{"compound": "K2RuF6", "space_group": "C2/m, No. 12", "method": "HSE06 hybrid DFT", "calculated band gap [eV]": 2.54}
{"compound": "Li2Mg2GeO5", "space_group": "P21", "system": "start: r²SCAN", "method": "GW (G0W0 from r2SCAN)", "calculated band gap [eV]": 6.80}
{"compound": "Tl5Te2I", "space_group": "I4/mcm, No. 140", "method": "G0W0 with spin-orbit coupling", "calculated band gap [eV]": 0.78}
{"compound": "ThCo2Ge2", "space_group": "I4/mmm", "method": "r2SCAN meta-GGA", "density [g/cm³]": 9.86, "energy above competing phases [meV/atom]": -54, "cohesive energy [eV/atom]": 5.20, "states at Fermi level [per eV per atom]": 0.51}